HSE06 run on Y2Pd5SiGe (P4mm) finished: calculated E_gap = 0.00 eV
HSE03 run on Mg2PbS3, (11-20)-cut slab, about 8 Å thick (on the ordered crystal's own axes) finished: calculated minimum direct band gap = 2.099 eV
HSE06 run on Li2MgGeTe4 (I-4, no. 82) finished: calculated largest spacing between adjacent energy levels near the Fermi level = 1.946 eV, calculated highest occupied to lowest unoccupied eigenvalue gap = 1.946 eV
rev-vdW-DF2 run on Sn3PtSSe7 (P1, no. 1) finished: lattice parameter along the a axis = 3.818 angstrom, b = 6.606 angstrom, lattice parameter c = 12.23 angstrom